Calculated properties

HSE06 ΔSCF on r²SCAN geometries gives the beryllium-hydrogen pair (Be_{Si}–H_{i}) in 4H-carborundum (4H polytype, charge -1, on the Si site with 4 C at 1.89 to 1.90 Å, atom: Be with 1 H at 1.57 Å and 3 C at 1.79 to 1.80 Å, part of the defect) (remark: such values missed their lab check, which had only other elements) a Be 1s BE shift referenced to the beryllium-on-silicon defect with charge -2 of 1.01 eV.
r²SCAN+rVV10 predicts that adsorbed SF6 on clean GaAs(110) (associative (non-dissociative) adsorption at 0.74 nm⁻²) (remark: at best metastable, as a reacted form is lower in r2SCAN+rVV10) has a shortest adsorbate-surface F(ads)···Ga(surf) contact (non-bonded) of 2.75 Å and a largest change in d(S–F) from the free to the adsorbed molecule of 0.020 Å.
HISS predicts that the H interstitial near the amorphous Al2O3/monolayer WSe2 interface (0.4 Å into the monolayer WSe2 from interface 2, bonded to 1 O at charge +1, bonded to 1 Al at charge -1, Fermi level at the VBM of monolayer WSe2, against H2 molecules) (remark: one site in one model; includes a wider rearrangement of the stack; not converged with the cell's size; its depth differs with its charge; not checked against measurements) has a ΔEf, charge state +1 of -0.81 eV.
DD-r²SCAN gives a rhenium substitutional on titanium in tetragonal strontium titanium trioxide (net magnetization 2 μB (q = +1), 3 μB (q = 0)) (remark: depends on the cell's size; may include a distortion of the host itself; such values missed their lab check) a classical (Franck-Condon) emission energy for radiative electron capture at charge +1 of 0.26 eV, a vertical optical transition energy for electron ionization at q = 0 of 2.07 eV, an Eem^vert (h⁺ capture, initial q = 0) of 1.68 eV and a vertical valence-band-to-defect transition energy, initial charge +1 of 3.49 eV.
r²SCAN predicts that complex of one oxygen vacancy and 2 hydrogen atoms near the a-La2O3/a-SiO2 interface (at a depth of 6.0 Å in amorphous SiO2 from interface 1) (remark: one site in one model; this method missed its lab check) has a r(Si-H) at charge 0 of 1.463 Å, a harmonic ν(Si-H) at charge state 0 of 2326 cm⁻¹, an anharmonic Si–H stretch-mode frequency at charge state 0 of 2262 cm⁻¹, a harmonic ω(Si-D) at charge state 0 of 1674 cm⁻¹ and an anharmonic Si-D stretch wavenumber at charge state 0 of 1640 cm⁻¹.
r²SCAN gives Be on Ti's site in amorphous Ti47N33O20 (mean over sites) (remark: not checked against measurements; a learned potential made the glass; some hops differ from the host atom's; only 2 sites gave a value; sites were chosen for an easy hop of the host's atom) an Eb(solute–V_Ti), neighbouring pair, positive for attraction of 0.21 eV and a relative activation energy for vacancy hopping vs Ti (barrier difference less binding) of -0.82 eV.
r²SCAN gives a Si dangling bond (backed by two Si and one O) near the interface of HfO2 on Si(001) (0.6 Å into the Si from interface 2, the lower (001) face of Si against HfO2, total charge 0, reaction: Si• + HF → Si-F + H) (remark: one path at one site in one model; not checked against measurements) a reaction energy from isolated reactants to isolated products of -0.31 eV.
LDA gives Al+P co-substituted HfO2 with the tetragonal P42/nmc structure (cation-site fractions: 3.12% Al, 3.12% P) (relaxed lattice parameters and positions (zero stress), one Hf30AlPO64 SQS, no configurational averaging) (remark: the same calculation in r2SCAN+rVV10 missed its lab check; the tetragonal cell is distorted, and is tetragonal only on average) a mean static dielectric constant at fixed strain of 33.6, a smallest principal value of εr^S (static) of 21.2, an intermediate principal value of the clamped static dielectric tensor of 38.2 and a largest principal static dielectric constant at fixed strain of 41.3.
binary-encounter-Bethe (BEB) theory on G0W0 levels//ωB97X-D3(BJ) predicts that gaseous FeH (name: iron monohydride) (remark: not checked against measurements) has a peak value of the total electron ionisation cross-section Q_ion of 5.12 Å² and an incident electron energy at maximum ionization cross section of 88 eV.
r²SCAN predicts that the iron-lithium pair (Fe_{Ga}–Li_{i}) in GaN (gallium mononitride) (charge 0, Cs symmetry, local vibrational mode: the 2nd highest of 6, mostly of atoms other than the defect's Li) (remark: may lie within the host's longitudinal optical band) has a harmonic wavenumber of 750 cm⁻¹ and a harmonic mode frequency ω (defect Li as ⁶Li instead of ⁷Li) of 755 cm⁻¹.
r²SCAN predicts that the oxygen-oxygen pair (O_{P}–O_{P}) in GaP (gallium monophosphide) (charge +2, C2v symmetry, local vibrational mode: the 4th highest of 6 found about its light atoms, shared by the defect's O and O) (remark: may lie within the host's longitudinal optical band) has a proportion of the vibrational mode's kinetic energy carried by one atom of the defect's oxygen pair of 0.36, a fractional contribution to the mode's kinetic energy from the defect's other oxygen atom of 0.36 and a vibration angle from a ⟨110⟩ direction for one of the two defect O atoms of 0 deg.
r²SCAN+rVV10 predicts that the reaction N-SiH2I* + NH2 → N-SiH2(NH2)* + I (ligand's substitution by a radical; following N-H* + SiH2I2 → N-SiH2I* + HI; the grafted Si is bonded to one NH of the surface) on NH2/NH-terminated β-Si3N4(0001) (6.0 and 6.0 nm⁻², respectively) (simulation cell of area 1.50 nm²) (remark: not checked against measurements; the products apart lie too high, without the free I atom's spin-orbit coupling) has an energy of the separated products relative to the separated reactants of -0.90 eV and a gaseous product desorption energy of 0.47 eV.
ωB97M-V//ωB97X-D3(BJ) gives gaseous CoCp(py) (name: (cyclopentadienyl)(pyridine)cobalt) a Co 3d AO contribution to the ionized MO (vertical ionization) of 88 %, a C 2p AO contribution to the ionized MO (vertical ionization) of 10 % and a √⟨r²⟩ of the orbital emptied upon vertical ionization of 1.2 Å.
r²SCAN on r²SCAN+rVV10 geometries gives a C atom (in a molecule with no bond to the surface; bonded to 2 H and 2 C) of intact adsorbed EtCOOH on TMS-functionalized α-cristobalite SiO2(101) with 2.4 O-TMS and 2.4 OH per nm² (0.61 nm⁻² coverage) (remark: one of several forms of this termination; at best metastable, as a reacted form is lower) a net Bader charge of the carbon atom in the ground state of 0.03 e, a Q_Bader of C (final state, incl. core-hole charge) of -1.09 e and a screening electrons gained by the adsorbate with the core hole (Bader count, which overstates charge transfer) of 0.08.
GGA-PBEsol predicts that polar Pca2₁ ZrO2 containing Zn on 3.12% of cation sites together with compensating O-site vacancies on 1.56% of O sites (biaxially strained (0%) (001) film, single Zr31ZnO63 SQS, coherent polarization reversal through the tetragonal structure) (remark: not checked against measurements) has a switching barrier Eb of 30.0 meV per formula unit, an energy of the switched state relative to the initial state, with the dopant sites unchanged of 7.0 meV per formula unit and a ½ΔP on switching, c-axis component of 49.8 μC cm⁻².
HSE06-D3(BJ)//r²SCAN+rVV10 predicts that the reaction GeH3* + H* → GeH2* + H2(g) (elimination from an adsorbed fragment; the group's H leaves with the other site's H) at two bonded surface atoms (Ge-GeH3 and Ge-H) on H-covered Ge(110) surface, apart from the reacting sites (surface supercell of 1.36 nm²) (remark: not checked against measurements; other bonds change too) has an energy change of reaction, final state = separated products of 1.63 eV, a pre-desorption reaction energy (to adsorbed products) of 1.55 eV and a product desorption energy of 0.08 eV.
r²SCAN+rVV10 gives one N2 molecule in amorphous As2Se3 (at one cell's bottleneck, centred 2.36 Å from the nearest atom of the undisturbed glass, closest contact N to Se 2.76 Å) (remark: a learned potential made the glass; one of the path's saddles is unconfirmed, so the barrier may be too low; a lower path may be missing) a jump distance of 6.0 Å, a maximum host-atom displacement between the endpoints of the migration step of 1.4 Å, an activation energy for that single hop out of the shallower well (coarser computational settings) of 0.39 eV and a barrier height of that single hop above the lower of its two minima, at coarser numerical settings of 0.66 eV.
r²SCAN ΔSCF on r²SCAN+rVV10 geometries gives a surface Ti atom (bonded to 5 O, and to O of the adsorbate; 1.0 Å below the adsorbate-free surface's top heavy atom) beside the adsorbed product of the step H2O → OH* + H* (H2O dissociates at a bond to H) on clean rutile TiO2(110) (0.87 nm⁻² coverage) (remark: the product may have lower forms; less sure, as electrons probably drifted into a level that the hole pulls down; less sure for a transition metal in a compound) a Ti 2p3/2 binding energy shift relative to the substrate peak of 0.31 eV and a ΔBE_final(Ti 2p3/2) vs. substrate peak of 0.27 eV.
r²SCAN predicts that S at the coincidence interface of Ru(0001) with Ta-terminated WC-type TaN(0001) (substituting on the most open Ru site, one solute atom per 1.01 nm², matched at 16:13 surface cells, rotated by 13.9°, TaN strained by 2.2% and 2.2%) (remark: not checked against measurements; an idealized interface, with no sites tried inside the TaN) has a solute binding energy relative to a substitutional site in bulk Ru, negative if bound of -1.00 eV.
r²SCAN+rVV10 predicts that Eu-doped, O-deficient tetragonal Hf0.5Zr0.5O2 (P42/nmc) with Eu on 12.5% of cation sites and compensating vacancies on 3.12% of O sites (relaxed lattice parameters and positions (zero stress), one Hf14Zr14Eu4O62 SQS, no configurational averaging) (remark: the tetragonal cell is distorted, and is tetragonal only on average; nearer to cubic than to tetragonal) has an average effective coordination number of Eu of 7.5, a mean bond length of europium atoms of 2.358 Å, an average effective coordination number of Hf of 6.7, a mean bond length of hafnium atoms of 2.132 Å, an average effective coordination number of Zr of 6.9 and a mean bond length of zirconium atoms of 2.167 Å.
r²SCAN+rVV10//rev-vdW-DF2 predicts that AlH(CH3)2* dissociation to Al(CH3)2* and H* on the Al/Ni-terminated NiAl(110) surface at a preadsorbed Cl coverage of 7.5 nm⁻² (A = 0.94 nm²) (remark: this method puts whole depositions too far uphill; the layer rearranges into a higher form than its reference, and a lower one may exist) has a ΔE_rxn (species adsorbed separately) of -0.23 eV.
rev-vdW-DF2 predicts that Mg at the coherent Cu(111)/bilayer h-BN interface (one solute per 0.66 nm² of interface, lattice-matched at 1:1 surface cells with a 0° twist, mismatch strain of 0.7% and 0.7% taken up by BN) (remark: the same calculation in r2SCAN missed its lab check; an idealized interface, with no sites tried inside the BN) has a Rice-Wang change in work of separation per solute atom, solute on the Cu fracture surface (negative if embrittling) of -0.09 eV.
r²SCAN with HSE06 band edges predicts that a gold substitutional on barium in rhombohedral barium metatitanate [R3m, No. 160] (remark: this method missed its lab check) has a lowest stable charge state of -1 e.
r²SCAN ΔSCF on r²SCAN+rVV10 geometries predicts that an N atom (in C8H27HfN4; bonded to 2 C and Hf) of reacted Hf(NMe2)4 (turned into C8H27HfN4 (with H3 from the slab, on O)) on TiN(111) with a complete O monolayer at the would-be N positions and 1/3 ML of H bound to O (0.62 nm⁻² coverage) (remark: not checked against measurements; an idealized termination; other products may be lower) has a N 1s BE shift (initial-state only, adsorbate-free surface WF added, vs. N bound to 2 C and Hf in Hf(NMe2)4 gas) of 1.57 eV.
r²SCAN+rVV10//rev-vdW-DF2 gives the reaction Ni(iPr-dad)2* → Ni(CH3CH(CH3)NCHCHNC(CH3)CH3)(iPr-dad)* + H* on Ni/Si-terminated NiSi(111) precovered with 0.6 iPr-dad per nm² (1.54 nm² cell, iPr-dad: 1,4-diisopropyl-1,4-diazabutadiene) (remark: the same calculation in rev-vdW-DF2 missed its lab check on clean surfaces' barriers; any barrier to entering the layer is left out) an apparent activation barrier, referenced to the gas-phase reactant of -0.52 eV.
GGA-PBEsol predicts that Rh_2 on hydroxylated m-HfO2(-111) (2.3 terminal and 2.3 bridging OH groups per nm²) (most stable configuration found, no reaction with the surface) (remark: the same calculation in r2SCAN+rVV10 missed its lab check; may include a change of the surface itself; rests on an intact structure that is metastable against reacting with the surface) has an island binding energy per atom with respect to well-separated adatoms (> 0 if bound) of 0.26 eV and an E_detach (one atom to an isolated adatom) of 0.51 eV.
optB88-vdW//rev-vdW-DF2 gives Cu(C2H5) adsorbed on Al/Cu-terminated θ-CuAl2 (101) slab (remark: the same calculation in rev-vdW-DF2 missed its lab check) a formation energy w.r.t. Cu(s) + CH4(g) + H2(g) of 1.21 eV.
PBEsol on HSE06 geometries predicts that the boron-yttrium pair (B_{Al}–Y_{Al}) in AlN (aluminium nitride) (charge +1, spin 1/2, about Cs symmetry, nucleus: Al with 4 N at 1.87 to 1.89 Å, 4.61 Å from the atom with the most spin, mean of 2 alike) has a ²⁷Al nuclear quadrupole coupling constant (NQCC) of -1.48 MHz and a local spin population from Voronoi analysis of 0.005 electrons.
PBEsol ΔSCF on r²SCAN+rVV10 geometries gives a surface O atom (bonded to H, and to Si of the adsorbate; donating an H bond to O; 0.2 Å above the adsorbate-free surface's top heavy atom) beside reacted SiHMe3 (split into C3H10OSi (with OH from the slab, with no bond to the surface) and H (on Si)) on Si0.5Ge0.5(100) slab with one Si-bound OH and one Ge-bound H per dimer, alternating between the two sides of the row (0.82 nm⁻² coverage) (remark: its lab check passed, but had no case like this; one random arrangement of the alloy; other products may be lower) an O 1s core ionization energy (relative to the vacuum level of the surface with no adsorbate, calibrated using one experimental peak) of 535.91 eV.
HSE06 gives the scandium-titanium pair (Sc_{Mg}–Ti_{Mg}) in MgO (magnesium monoxide) (global-minimum configuration found for each charge state) (remark: not checked against measurements) a trap level Et − Ev (1+/0) of 5.67 eV, a d(ET − EV)/dp, +1/0 level of 7 meV/GPa and a rate of change with pressure of EC − ET for the (+1/0) level of 58 meV/GPa.
r²SCAN predicts that a Ga atom (bonded to 5 O; 3.69 Å from the defect) at an O vacancy (charge 0; the missing O was bonded to 3 Ga; nearest metals Ga at 1.6 Å, Ga at 1.8 Å, Ga at 2.1 Å, Ga at 3.1 Å and Ga at 3.3 Å) in Ga2O3 (amorphous) (remark: such values missed their lab check; a learned potential made the glass; the sign means little, as η is near 1) has a ⁷¹Ga quadrupole coupling C_Q (eQV_zz/h) of 16.8 MHz and an asymmetry ηQ of the quadrupole coupling tensor of 0.99.
GGA-PBEsol gives Cr diffusion along the (10-12)[1-210] symmetric tilt grain boundary in hcp Ru (remark: the same calculation in r2SCAN missed its lab check) a substitutional chromium energy relative to the most stable chromium state there of 0.00 eV, a relative stability of the Cr_Ru–V_Ru pair (energy above the most stable Cr state there) of 1.71 eV and an energy of interstitial or interstitialcy Cr above the most favourable Cr configuration there of 3.32 eV.